First-principles data

* BiSF [P63mc]: HSE V/N 22.2 Å3/atom
* YTiVIr2 [F222, No. 22]: vdW-DF3-opt2 V/N 18.4 Å3/atom
* ordered PbS0.5Se0.5 [I41/amd, No. 141]: PET-OMat-S (machine-learned potential) V/N 28.6 Å3/atom
* TiNb5Ge3 [R3]: GGA-PBEsol V/N 17.6 Å3/atom
* PbSi2Ge3 [C2221, No. 20]: PET-OMat-S (machine-learned potential) V/N 25.0 Å3/atom
* ordered Sc0.1Ga0.1Al0.8N [C2/m, No. 12]: GAM V/N 8.9 Å3/atom
* tetragonal double perovskite Ba2YTaO6: HSE V/N 15.0 Å3/atom
* TlGa3S4 [I422, No. 97]: r²SCAN V/N 22.7 Å3/atom
* LaY3Ru4Pb4Si4 [Cm, No. 8]: r²SCAN V/N 21.3 Å3/atom
* MnFe3Co [Cm]: MEAM (force field) V/N 11.7 Å3/atom
* Hf7ZrSi2C4 [Cm]: HSE V/N 15.5 Å3/atom
* Ta8V3Mo [I4mm, No. 107]: HISS V/N 16.7 Å3/atom